{"compound": "HfRhSi", "space_group": "Pnma", "method": "GGA-PBEsol", "energy of formation [eV/atom]": -1.1}
{"compound": "GeAsSe", "space_group": "Cmc2_1", "method": "r2SCAN+D4", "energy of formation [eV/atom]": -0.2}
{"compound": "RbTl4Br5", "space_group": "P4/mmm", "method": "r2SCAN+rVV10", "energy of formation [eV/atom]": -1.2}
{"compound": "NaAlH4", "space_group": "I41/a", "measured": "formation enthalpy -114 kJ/mol, or -0.197 eV/atom (298.15 K)", "method": "r²SCAN", "energy of formation [eV/atom]": -0.2}
{"compound": "MgNiZnAl", "space_group": "F-43m", "method": "r²SCAN", "energy of formation [eV/atom]": -0.2}
{"compound": "Lu3As2Te", "space_group": "Immm", "method": "r2SCAN+rVV10", "energy of formation [eV/atom]": -1.6}
{"compound": "cesium calcium tribromide (CsCaBr3)", "space_group": "P6_3/mmc", "method": "r2SCAN+rVV10", "energy of formation [eV/atom]": -2.2}
{"compound": "caustic soda (NaOH)", "space_group": "Imm2", "measured": "NaOH (α, Cmcm): formation enthalpy -426.6 kJ/mol (298 K)", "method": "r²SCAN", "energy of formation [eV/atom]": -1.4}
{"compound": "Lu3Y2Ge3", "space_group": "P6_3/mcm", "method": "r²SCAN", "energy of formation [eV/atom]": -0.9}
{"compound": "ScNb3Ru4", "space_group": "P4/mmm", "method": "r²SCAN", "energy of formation [eV/atom]": -0.4}
{"compound": "Na3La3Sn2Se8", "space_group": "R3m", "method": "r²SCAN", "energy of formation [eV/atom]": -1.6}
{"compound": "Y2B2Cl", "space_group": "P63/mmc", "method": "r2SCAN+rVV10", "energy of formation [eV/atom]": -1.2}
{"compound": "NaNbS2", "space_group": "P6_3/mmc", "method": "r²SCAN", "energy of formation [eV/atom]": -1.4}
{"compound": "CaLaH4F", "space_group": "R3m", "method": "r²SCAN", "energy of formation [eV/atom]": -1.3}
{"compound": "Cs2PtSe2", "space_group": "Immm", "method": "r2SCAN+rVV10", "energy of formation [eV/atom]": -1.1}
{"compound": "ZrPo3Cl6", "space_group": "P2", "method": "HSE06+D3", "energy of formation [eV/atom]": -1.2}
{"compound": "SiCH2Br2", "space_group": "Cc", "method": "r2SCAN+rVV10", "energy of formation [eV/atom]": -0.5}
{"compound": "TiCuHg2", "space_group": "F-43m", "method": "r²SCAN", "energy of formation [eV/atom]": 0.2}
{"compound": "DyNiSb", "space_group": "F-43m", "method": "r²SCAN", "energy of formation [eV/atom]": -1.0}
{"compound": "HgSb2S4", "space_group": "C2/m", "method": "r2SCAN+rVV10", "energy of formation [eV/atom]": -0.3}
{"compound": "lead chloride fluoride (PbClF)", "space_group": "F-43m", "measured": "PbClF (P4/nmm): formation enthalpy -534.7 kJ/mol (298 K)", "method": "r²SCAN", "energy of formation [eV/atom]": -1.8}
{"compound": "ScZr2ON2", "space_group": "I4/mmm", "method": "GGA-PBE", "energy of formation [eV/atom]": -2.1}
{"compound": "LiTlTe", "space_group": "F-43m", "method": "r2SCAN+rVV10", "energy of formation [eV/atom]": -0.6}
{"compound": "WSi", "space_group": "P213", "method": "GGA-PBEsol", "energy of formation [eV/atom]": -0.3}
{"compound": "lanthanum monobromide (LaBr)", "space_group": "R-3m", "method": "r2SCAN+rVV10", "energy of formation [eV/atom]": -1.6}
{"compound": "Ti4NiH5", "space_group": "Cmc2_1", "method": "r²SCAN", "energy of formation [eV/atom]": -0.5}
{"compound": "Ag4TeSeS6", "space_group": "Cm", "method": "GGA-PBEsol", "energy of formation [eV/atom]": 0.0}
{"compound": "K2CdF4", "space_group": "I4/mmm", "method": "r²SCAN", "energy of formation [eV/atom]": -2.7}
{"compound": "niobium dioxide bromide (NbO2Br)", "space_group": "P2_1/m", "method": "HSE06+D3", "energy of formation [eV/atom]": -2.2}
{"compound": "cubic yttrium sesquioxide", "measured": "formation enthalpy -1905 kJ/mol (C-type)", "method": "r²SCAN", "energy of formation [eV/atom]": -3.9}
{"compound": "Rb2Cd3InAs4", "space_group": "Cm", "method": "r2SCAN+rVV10", "energy of formation [eV/atom]": -0.4}
{"compound": "strontium hexafluoroplumbate(IV) (SrPbF6)", "space_group": "R-3", "method": "r²SCAN", "energy of formation [eV/atom]": -2.9}